Task: estimate the DFT (PBEsol) result for substitutional O at the N site in an amorphous HfO2 stack between TiN(001) electrodes with 5.2 extra O/nm² (electrode side of interface 1, 4.3 Å from the interface, 6 Ti neighbours, 8.6×10¹³ /cm²) (remark: one site in one model; not checked against measurements).
Answer: formation energy with E_F at the electrode Fermi level, relative to O2 and N2 molecules -1.49 eV